Simulation summary

hcp Ag (space group P63/mmc)
functional: SevenNet-l3i5 (machine-learned potential)
energy relative to the face-centred cubic (fcc) structure: 5.29 meV per atom

Pt (space group Im-3m)
functional: DFT (PBEsol)
remark: doubtful: it includes the strain energy of another functional's geometry
energy relative to the face-centred cubic (fcc) structure: 105.8 meV per atom

titanium (space group Im-3m)
functional: PET-OMat-S (machine-learned potential)
energy relative to the face-centred cubic (fcc) structure: 54.25 meV per atom

palladium (space group I4/mmm)
functional: MACE-MPA-0 (machine-learned potential)
energy relative to the face-centred cubic (fcc) structure: 43.90 meV per atom

body-centered cubic aluminum
functional: PET-OMat-S (machine-learned potential)
energy relative to the face-centred cubic (fcc) structure: 109.6 meV per atom

hcp nickel (space group P6<sub>3</sub>/mmc)
functional: DFT (PBE)
energy relative to the face-centred cubic (fcc) structure: 27.11 meV per atom
polycrystalline Poisson's ratio ν (Hill average): 0.327
longitudinal sound velocity v<sub>l</sub> (polycrystalline): 5.771 km/s
polycrystalline transverse sound velocity: 2.924 km/s
Debye temperature Θ<sub>D</sub> from the average sound velocity: 440.1 K
measured: Ni (Fm-3m): Poisson's ratio 0.312 (polycrystal, 293 K, soft), transverse speed of sound 2.98 km/s (polycrystal, ultrasonic); Ni (fcc, Fm-3m): longitudinal speed of sound 5.81 km/s (293 K); Ni (phase not stated): Debye temperature 450 K (limit as T approaches 0 K)

Nb (space group Im-3m)
functional: r2SCAN meta-GGA
remark: doubtful: it includes the strain energy of another functional's geometry
energy relative to the face-centred cubic (fcc) structure: -325.6 meV per atom

hexagonal close-packed calcium, started as Cmcm
functional: MEAM (force field)
energy relative to the face-centred cubic (fcc) structure: 5.02 meV per atom